1. Cs2MgPuBr6 in Fm-3m: HSE06 hybrid DFT calculated energy gap 1.32 eV